DFT results

Compound  Symmetry  Functional  Volume [Å³/atom]
VAg2  C2/m  r²SCAN  16.5